According to GGA-PBEsol, Pb(Sn) (site 2 of 3) in Ca₂AgZn₃Sn₄ in C222 (1 in 12) has an electronic density of states near the Fermi level (within about 0.4 eV) of 0.250 states/eV per atom.